Compound & Symmetry & System & Theory & Remark & Formation enthalpy [eV] \\
\hline
InSc$_5$YN$_7$ & Cm & neutral N vacancy (site 7 of 7), 28-atom simulation cell, with respect to the elemental phases & PET-OMat-S (machine-learned potential) & - & 3.7 \\
YK$_3$Cl$_6$ & R$\bar{3}$ & neutral Ne at an interstitial site, 30-atom simulation cell, with respect to the elemental phases & PET-OMat-S (machine-learned potential) & doubtful: the cell, or its vacuum, may be too small for this result & 0.5 \\
Fe$_2$CaSi$_2$ & I4/mmm & neutral Fe vacancy, 25-atom simulation cell, with respect to the elemental phases & HSE06 & doubtful: it includes the strain energy of another functional's geometry & 1.6 \\
B2PSb & R3m & neutral Sb vacancy (site 1 of 2), 32-atom cell, from the pure elements & LDA & doubtful: it includes the strain energy of another functional's geometry & 4.5 \\